Calculated properties

Task: estimate the MPB, on r²SCAN with the gap of HSE06 result for Sn6SiO8 (P6_3mc, No. 186).
Answer: min. pitch of two adjacent waveguides operating at 633 nm 776 nm